Computed values

[EAM (force field)] PdAg3 in P-6m2: bulk modulus = 113 GPa
[PBEsol] RbOH (rubidium hydroxide) in P2_1/m, +1.5% biaxial strain parallel to (010): mean atomic volume = 16.8 Å³ per atom